{"formula": "ZrNH", "sg": "No. 216", "xc": "AFQMC", "mean atomic volume [A^3/atom]": 10}
{"formula": "Au-Cu compound Au3Cu5", "sg": "No. 65", "case": "at p = 3 GPa", "xc": "r2SCAN meta-GGA", "DOS near EF (about ±0.2 eV) [states/eV per atom]": 0.281}
{"formula": "CuGaSeTe", "sg": "No. 24", "case": "(100) plane strained biaxially by +0.8%", "xc": "r2SCAN meta-GGA", "lowest optical-branch frequency at the BZ center (negative for an imaginary mode) [cm⁻¹]": 60.42}
{"formula": "Mg2NbAu3", "sg": "P4/mmm", "xc": "DFT (PBEsol)", "DOS near EF (about ±0.4 eV) [states/eV per atom]": 0.440, "maximum zone-centre vibrational frequency of the computational cell [cm⁻¹]": 298.7}
{"formula": "cesium rubidium iridium sulfide CsRb2Ir3S6", "sg": "No. 8", "case": "(001) plane strained biaxially by +2%", "xc": "DFT (PBEsol)", "strain energy per atom [meV per atom]": 9.666, "average in-plane stress (tensile positive) [GPa]": 3.594}
{"formula": "Lu-Ti-Al-Ga compound LuTi2AlGa3", "sg": "No. 42", "xc": "r2SCAN+SOC", "mean atomic volume [A^3/atom]": 17}
{"formula": "cesium rubidium thallium chloride Cs2RbTlCl4", "sg": "No. 139", "case": "ε_[001] = +2%, uniaxial", "xc": "DFT-LDA", "calculated energy band gap [eV]": 3.6}
{"formula": "Ba2LaSbO6", "sg": "No. 225", "xc": "MACE-MPA-0 (machine-learned potential)", "remark": "without LO-TO splitting", "highest Γ-point phonon frequency [cm⁻¹]": 710}